Simulation summary

When ZrMn₂Al₅ [I4/mmm] is calculated with r²SCAN, the log moment slope with log volume is 1.56 and the hydrostatic bulk modulus is 99.7 GPa. We ran r²SCAN on Nb4V2In3C3 [C2/c] and found that its electrons per atom (filled shells, Nb 4d) is 4.1, its band centre from the Fermi level (filled shells, Nb 4d) is -3.19 eV, its electrons per atom (filled shells, V 3d) is 3.8, its band centre from the Fermi level (filled shells, V 3d) is -2.34 eV, its electrons per atom (filled shells, In 5s) is 1.1 and its band centre from the Fermi level (filled shells, In 5s) is -6.08 eV.